First-principles data

Within HISS, a Si dangling bond (backed by two Si and one O) with added NH2 near the interface of SiO2 on Si0.75Ge0.25(001) strained to Si (0.8 Å into the Si0.75Ge0.25 from interface 2) (remark: one site in one model; shallow levels aren't counted; a lower structure may be missing; its depth differs with its charge) is found to have a charge state stable throughout the band gap of Si$_{0.75}$Ge$_{0.25}$ of 0.00 e.
Within TASK, V_Ge near the interface of HfO$_2$-capped SiO$_2$ on Si$_{0.75}$Ge$_{0.25}$(001) strained to Si (1.7 Å into the Si0.75Ge0.25 from interface 4, the lower (001) face of Si0.75Ge0.25 against SiO2, at a site bonded to 4 Si) (remark: one site in one model; shallow levels aren't counted; includes a wider rearrangement of the stack; the defect moves or rebonds away from this site) is found to have a charge state stable throughout the band gap of Si$_{0.75}$Ge$_{0.25}$ of 0.00 e.